- NbHfB4 [Immm, orthorhombic]: PBEsol mean bond length at the Nb site for 12-fold coordination 2.460 Å